Simulation summary

## amorphous TiO2 with 4.1 OH per nm², reaction C6H11* + H2 → C6H12 + H* at a full inhibitor layer of 3-hexyne (bound by hexyne + H* → C6H11*; 2.7 per nm²), 1.46 nm² cell, gas at 10 Pa
transition-state theory on optB88-vdW//r²SCAN+rVV10 results
remark: r2SCAN+rVV10 missed its lab check on layers' densities and losses; one patch of a glass that a learned potential made; the loss may only thin the layer; with estimated vibrations
log10(net TOF / s⁻¹) at 150 °C, without competing reactions: -34.3
log10(net TOF / s⁻¹) at 250 °C, without competing reactions: -27.3
log10(net TOF / s⁻¹) at 350 °C, without competing reactions: -22.5
log10(net TOF / s⁻¹) at 450 °C, without competing reactions: -19.1

## clean Mo(110), reaction Mo(PhEt)2 → Mo(PhEt)* + PhEt* (Mo(PhEt)2 = bis(ethylbenzene)molybdenum) at a full inhibitor layer of pyridine (bound by pyridine → C5H4N* + ½ H2; 4.6 per nm²), less one molecule per cell,, 1.54 nm² surface unit cell, gas-phase pressure of 10 Pa
transition-state theory on r²SCAN+rVV10 results
remark: not checked against measurements; a structure isn't fully relaxed; from a constrained structure, not a true saddle; the final products' energy is unknown; with estimated vibrations
log10(net TOF / s⁻¹) at 150 °C, without competing reactions: -52.3
log10(net TOF / s⁻¹) at 250 °C, without competing reactions: -42.5
log10(net TOF / s⁻¹) at 350 °C, without competing reactions: -35.8